Simulation summary

Compound, Space group, System, Functional, Result
InSb2Te, P-1, "biaxial ε∥ = -1%, (010) plane", DFT-PBEsol, longest Sb–X distance (X = first-shell neighbor) 3.268 angstrom; strain along the (010) plane normal 0.363 %
ordered Ga0.25Al0.75As0.25Sb0.75, Amm2, external pressure of 1 GPa, DFT-HSE06, longest Sb–X distance (X = first-shell neighbor) 2.660 angstrom; change in cell volume -1.633 %
ordered In0.5Al0.5P0.5Sb0.5, Pmm2, external pressure of 1.5 GPa, DFT-r2SCAN, longest Sb–X distance (X = first-shell neighbor) 2.750 angstrom; change in cell volume -2.284 %
Al5AsSb4, Imm2, at 0.5 GPa, DFT-r2SCAN, longest Sb–X distance (X = first-shell neighbor) 2.673 angstrom; change in cell volume -0.830 %
ordered In0.5Ga0.5P0.5Sb0.5, Pmm2, -1.5% uniaxial strain parallel to [100], DFT-HSE06, longest Sb–X distance (X = first-shell neighbor) 2.757 angstrom; avg. transverse strain εT 0.373 %
ordered Al0.5Ga0.5Sb0.25As0.75, Pmm2, -, DFT-HSE06, longest Sb–X distance (X = first-shell neighbor) 2.616 angstrom
AsBiSb2Sc4, P2/m, "biaxial ε∥ = -1.2%, (001) plane", DFT-r2SCAN, longest Sb–X distance (X = first-shell neighbor) 2.987 angstrom; strain along the (001) plane normal 1.099 %
PdSb2, Pnnm, +1.2% uniaxial strain parallel to [010], DFT-r2SCAN, longest Sb–X distance (X = first-shell neighbor) 2.877 angstrom; avg. transverse strain εT -0.344 %
Ba2AgAuSb2, Pc, +0.5% uniaxial strain along [100], DFT-r2SCAN, longest Sb–X distance (X = first-shell neighbor) 2.783 angstrom; avg. transverse strain εT -0.138 %
ordered InAs0.25Sb0.75, Pmm2, "biaxial ε∥ = -1%, (001) plane", DFT-r2SCAN, longest Sb–X distance (X = first-shell neighbor) 2.842 angstrom; strain along the (001) plane normal 1.057 %
Bi2S3SbSc6, C2/m, -1.6% uniaxial strain parallel to [010], DFT-r2SCAN, longest Sb–X distance (X = first-shell neighbor) 2.917 angstrom; avg. transverse strain εT 0.417 %
Ga2NSb, Pmc21, -2.4% uniaxial strain along [100], DFT-r2SCAN, longest Sb–X distance (X = first-shell neighbor) 2.692 angstrom; avg. transverse strain εT 0.773 %
ordered In0.25Al0.75Sb0.5As0.5, Cm, "biaxial ε∥ = -1.6%, (010) plane", DFT-r2SCAN, longest Sb–X distance (X = first-shell neighbor) 2.726 angstrom; strain along the (010) plane normal 1.062 %
BiSbO3, Pna21, -3% uniaxial strain along [100], DFT-r2SCAN, longest Sb–X distance (X = first-shell neighbor) 2.027 angstrom; avg. transverse strain εT 0.864 %
SbTe5, P2/m, "biaxial ε∥ = +2%, (001) plane", DFT-r2SCAN, longest Sb–X distance (X = first-shell neighbor) 3.154 angstrom; strain along the (001) plane normal -2.764 %
Al2InP2Sb, Cm, +1.2% uniaxial strain parallel to [100], DFT-r2SCAN, longest Sb–X distance (X = first-shell neighbor) 2.820 angstrom; avg. transverse strain εT -0.256 %
Nb2Sb3Ta, Imm2, external pressure of 1.5 GPa, DFT-r2SCAN, longest Sb–X distance (X = first-shell neighbor) 2.803 angstrom; change in cell volume -1.082 %
Br3CdCl3RbSb, P1, +0.8% uniaxial strain parallel to [100], DFT-r2SCAN, longest Sb–X distance (X = first-shell neighbor) 2.831 angstrom; avg. transverse strain εT -0.326 %
ordered In0.8Ga0.2As0.2Sb0.8, Imm2, "biaxial ε∥ = -1.2%, (001) plane", DFT-r2SCAN, longest Sb–X distance (X = first-shell neighbor) 2.810 angstrom; strain along the (001) plane normal 1.223 %
ordered In0.8Ga0.2Sb, Imm2, "biaxial ε∥ = +1.2%, (001) plane", DFT-r2SCAN, longest Sb–X distance (X = first-shell neighbor) 2.852 angstrom; strain along the (001) plane normal -1.221 %
Ga5Al3Sb4As4, Amm2, -1.5% uniaxial strain along [100], DFT-r2SCAN, longest Sb–X distance (X = first-shell neighbor) 2.636 angstrom; avg. transverse strain εT 0.338 %
Bi3Br4S4Sb, P1, -, r2SCAN+D3(BJ), longest Sb–X distance (X = first-shell neighbor) 2.548 angstrom
ordered Ga0.6Al0.4P0.6Sb0.4, Imm2, "biaxial ε∥ = -2%, (001) plane", DFT-r2SCAN, longest Sb–X distance (X = first-shell neighbor) 2.632 angstrom; strain along the (001) plane normal 1.794 %
ordered In0.8Ga0.2P0.8Sb0.2, Imm2, -, DFT-HSE06, longest Sb–X distance (X = first-shell neighbor) 2.754 angstrom